r²SCAN with HSE06's shift predicts that amorphous Ti71Ta29 oxide (remark: a learned potential made the glass) has a theoretical Tauc optical gap of 4.15 eV and a refractive index (633 nm) of 2.312. r²SCAN+rVV10 predicts that amorphous Si0.87Ca0.13O0.877N0.662 (remark: a learned potential made the glass) has a mass density of 2.722 g/cc, a Young's modulus of 128 GPa, a cation coordination number (mean) of 4.25, a mean bond length ⟨d⟩ of 1.826 Å and a ΔEf of -2.12 eV atom⁻¹. r²SCAN with HSE06's shift gives amorphous Ta95Ti5 oxide (remark: a learned potential made the glass) a theoretical Tauc optical gap of 4.48 eV and a refractive index (633 nm) of 2.131. r²SCAN+rVV10 gives amorphous 64.8HfO2-11.7La2O3-23.5TiO2 (mol%) (remark: a learned potential made the glass) a mass density of 7.622 g/cc, a Young's modulus of 113 GPa, a cation coordination number (mean) of 6.40, a mean bond length ⟨d⟩ of 2.181 Å and a ΔEf of -3.68 eV atom⁻¹. r²SCAN with HSE06's shift predicts that amorphous 42.9Ta2O5-41.4WO3-15.7TiO2 (mol%) (remark: a learned potential made the glass) has a theoretical Tauc optical gap of 4.09 eV and a refractive index (633 nm) of 2.043. r²SCAN with HSE06's shift gives amorphous 27.4Al2O3-36.9HfO2-35.7TiO2 (mol%) (remark: a learned potential made the glass) a theoretical Tauc optical gap of 4.26 eV and a refractive index (633 nm) of 2.068. r²SCAN+rVV10 gives amorphous In17Ge15Se68 (remark: a learned potential made the glass) a mass density of 4.774 g/cc, a Young's modulus of 23.2 GPa, a mean bond length ⟨d⟩ of 2.531 Å and a ΔEf of -0.320 eV atom⁻¹. r2SCAN gives amorphous Hf67Zr33 oxynitride with 23% N (remark: a learned potential made the glass) a zero-frequency dielectric constant of 23.8. r²SCAN with HSE06's shift gives amorphous 56.2Ta2O5-21.9HfO2-21.9ZrO2 (mol%) (remark: a learned potential made the glass) a theoretical Tauc optical gap of 4.71 eV and a refractive index (633 nm) of 2.122. r²SCAN+rVV10 gives amorphous Si0.65Ba0.35O0.582N0.712 (remark: a learned potential made the glass) a mass density of 4.053 g/cc, a Young's modulus of 90.7 GPa, a cation coordination number (mean) of 5.18, a mean bond length ⟨d⟩ of 2.288 Å and a ΔEf of -2.03 eV atom⁻¹. r²SCAN with HSE06's shift predicts that amorphous Sn13Sb6Ge5Se76 (remark: a learned potential made the glass) has a refractive index (1550 nm) of 2.853. HSE06 gives amorphous Si54Mg46 oxide (remark: a learned potential made the glass) a theoretical bandgap energy with band tails included of 5.55 eV.